{"compound": "monoclinic magnesium pyrovanadate (Mg₂V₂O₇)", "space_group": "C2/m", "method": "LDA", "remark": "doubtful", "conduction-band effective mass [m_0]": 1.96}
{"compound": "tetragonal calcium thioaluminate (CaAl₂S₄)", "space_group": "I422", "method": "r²SCAN", "remark": "doubtful", "conduction-band effective mass [m_0]": 0.56}
{"compound": "monoclinic CaZnTeO₅", "space_group": "C2/c", "method": "AM05+U", "conduction-band effective mass [m_0]": 0.37}
{"compound": "tetragonal YScO₂H₂", "space_group": "P-4m2", "method": "MS1", "conduction-band effective mass [m_0]": 0.88}